r²SCAN molecular dynamics predicts that the recoil ejection of TiO4 from the surface of initially clean TiN(100) surface with O added to a coverage of 8.4 × 10¹⁴ cm⁻² (single trajectory, E_recoil = 29.64 eV, TiO₄ with its bridging ligands kicked collectively along the outward normal, 1 Ti–N + 4 O–Ti bonds to the surface, Ti depth 0.25 Å below the top atom, cell area 0.71 nm², 0 K) has a gain in potential energy (at 114.72 fs) of 22.93 eV.